Formula  Space group  Case  measured  Functional  Remark  Result
W3Mo  R-3m  +1% biaxial strain in the (0001) plane  -  MACE-MPA-0 (machine-learned potential)  -  volume 16.1 Å^3/atom
CrNbN₂  R-3m  at 5 GPa  -  SevenNet-l3i5 (machine-learned potential)  -  volume 9.5 Å^3/atom
wurtzite InSb  -  -  -  PBEsol  -  minimum optical phonon frequency ω_min at the Γ point (imaginary modes negative) 26.95 cm-1
MnOF  Pnma  -1.5% biaxial strain parallel to (100)  -  rev-vdW-DF2  -  net magnetization 1.33 μB per atom
ordered Sn₀.₁₂₅Si₀.₈₇₅  P3m1  -  -  PBEsol  -  volume 21.6 Å^3/atom
ordered PbS₀.₅Se₀.₅  Pmm2  -  -  PBEsol  -  cell length a 4.245 Å; unit cell dimension b 5.999 Å; c lattice constant 4.244 Å; mass per unit volume 8.072 g/cm³; mean nearest-neighbor separation 2.993 Å; shortest distance between lead and a neighbouring atom 2.986 Å
2H-InAs  -  -  InAs (F-43m): Poisson's ratio = 0.28 (polycrystal), microindentation hardness = 380 kgf/mm², or 3.73 GPa, longitudinal speed of sound = 4.28 km/s, transverse speed of sound = 2.35 km/s; InAs (cubic, F-43m): Debye temperature = 248 K (300 K)  PBE  doubtful  stiffness matrix element C44 20.26 GPa; Hill-averaged Poisson ratio 0.289; hardness (Vickers, empirical estimate) 3.591 GPa; longitudinal sound speed in the polycrystalline material 3.882 km s⁻¹; isotropic aggregate VS 2.115 km s⁻¹; Debye temperature from elastic constants 227.0 K
SnPtS₂Te₂  P2/m  +1.5% biaxial strain parallel to (001)  -  PBEsol  -  volume 24.6 Å^3/atom
ordered Ge₀.₂₅Si₀.₇₅  R3m  +2.4% [0001] uniaxial strain  -  Tersoff (force field)  -  volume 20.9 Å^3/atom
NaAsF₆  Fm-3m  -  -  GLLB-SC  doubtful: the pseudopotential, basis or grid may have caused an error  hole conductivity effective mass (directional harmonic mean) 8.957 m_0
ScInAl₂N₄  P2/m  -  -  PBEsol  -  calculated direct gap Eg,dir 1.875 eV
ScBi₂GaO₆  R-3  -  -  PBEsol  -  cell length a 5.674 Å; c lattice constant 13.56 Å; mass per unit volume 8.283 g/cm³; mean nearest-neighbor separation 2.082 Å; shortest O–neighbor distance in the first coordination shell 1.990 Å; distance from O to its farthest first-shell neighbor 2.102 Å
Pb3GeSe4  P4/mmm  -  -  SevenNet-0 (machine-learned potential)  -  Voigt–Reuss–Hill shear modulus 23.05 GPa; Hill-averaged Young's modulus 58.81 GPa; stiffness matrix element C11 75.90 GPa; stiffness matrix element C12 49.09 GPa; stiffness matrix element C13 9.01 GPa; stiffness matrix element C33 108.0 GPa
NbSe₂  -  2D slab, uniaxial Δa/a0 = +3% at fixed transverse dimensions, with a the shortest lattice vector  -  r²SCAN  -  calculated bandgap 0.00 eV
PbTiO3  R3m  -  PbTiO3 (macedonite, P4mm): formation enthalpy = -1198.7 kJ/mol, or -2.4847 eV/atom (298.15 K)  SevenNet-l3i5 (machine-learned potential)  -  heat of formation -2.31 eV/atom
MgCd₂ZnTe₄  Cm  -  -  TPSS  -  hole conductivity effective mass (directional harmonic mean) 0.253 m_0